DFT results

Task: estimate the DFT-HSE06 result for ScCu4ZnAl2 (space group P4/mmm, #123) (remark: without LO-TO splitting).
Answer: maximum zone-center phonon frequency (no LO-TO splitting) 298 cm-1